gas-phase reaction GeF4 → GeF3 + F | ωB97M-V//PBE0-D3(BJ) | BDE at 298 K 507.8 kJ/mol | ΔGr at 298 K and 1 bar 461 kJ/mol | ΔGr at 500 K and 1 bar 430 kJ/mol | ΔGr at 700 K and 1 bar 398 kJ/mol
gas-phase reaction MoF5(NEt2) → MoF5 + NEt2 | PBE0-D3(BJ) (remark: not checked against measurements) | BDE at 298 K 192.5 kJ/mol | entropy of reaction at 298 K and 1 bar 207 J/(mol K)
the gas-phase reaction Sc(SMe)3 → Sc(SMe)2 + SMe | r2SCAN-D4//PBE0-D3(BJ) (remark: not checked against measurements) | BDE at 298 K 363.4 kJ/mol
gas-phase reaction MoCl5(PH3) → MoCl5 + PH3 | ωB97M-V//PBE0-D3(BJ) (remark: this method missed its lab check) | BDE at 298 K 59.6 kJ/mol | ΔGr at 298 K and 1 bar 21 kJ/mol | ΔGr at 500 K and 1 bar -7 kJ/mol | ΔGr at 700 K and 1 bar -34 kJ/mol
the gas-phase reaction Ir(iPr-fmd)3 → Ir(iPr-fmd)2 + iPr-fmd, iPr-fmd: N,N'-diisopropylformamidinato | ωB97M(2)//PBE0-D3(BJ) (remark: not checked against measurements) | BDE at 298 K 306.2 kJ/mol
gas-phase reaction Fe(allyl)2 → Fe(allyl) + allyl | ωB97M-V//PBE0-D3(BJ) (remark: not checked against measurements; unsure, as CCSD(T) disagrees; a ground state's spin is unsure) | BDE at 298 K 314.2 kJ/mol | ΔGr at 298 K and 1 bar 255 kJ/mol | ΔGr at 500 K and 1 bar 214 kJ/mol | ΔGr at 700 K and 1 bar 174 kJ/mol
the gas-phase reaction V(iPr)4 → V(iPr)3 + iPr | r2SCAN-D4//PBE0-D3(BJ) | BDE at 298 K 182.9 kJ/mol
gas-phase reaction GaHMe2 → GaHMe + Me | ωB97M-V//PBE0-D3(BJ) (remark: not checked against measurements) | BDE at 298 K 317.1 kJ/mol | ΔGr at 298 K and 1 bar 271 kJ/mol | ΔGr at 500 K and 1 bar 238 kJ/mol | ΔGr at 700 K and 1 bar 206 kJ/mol
gas-phase reaction HfF4(thf) → HfF4 + THF, thf: tetrahydrofuran | ωB97M-V//PBE0-D3(BJ) (remark: not checked against measurements) | BDE at 298 K 99.9 kJ/mol | ΔGr at 298 K and 1 bar 58 kJ/mol | ΔGr at 500 K and 1 bar 27 kJ/mol | ΔGr at 700 K and 1 bar -3 kJ/mol
the gas-phase reaction SnCl3(NMe2) → SnCl2(NMe2) + Cl | PBE0-D3(BJ) | BDE at 298 K 316.9 kJ/mol | entropy of reaction at 298 K and 1 bar 156 J/(mol K)
gas-phase reaction IrCp(CO)(thf) → IrCp(CO) + THF, thf: tetrahydrofuran | PBE0-D3(BJ) (remark: not checked against measurements; a ground state's spin is unsure) | BDE at 298 K 97.1 kJ/mol | entropy of reaction at 298 K and 1 bar 182 J/(mol K)
gas-phase reaction CaMe2 → CaMe + Me | ωB97M-V//PBE0-D3(BJ) in PySCF (remark: not checked against measurements) | BDE at 298 K 219.1 kJ/mol